Computed values

rhombohedral LaAlO3 (R-3c), F migration by the interstitial mechanism, path: the lowest for long-range travel, charge -1
functional: DFT (r2SCAN)
remark: rough, as the host's stress is far from linear; a rival form or path lies close; depends on the cell's size; it may have changed its form; not checked against measurements
minimum hopping barrier among orientations at ε = -1% under uniaxial stress σ ∥ [100]: 0.676 eV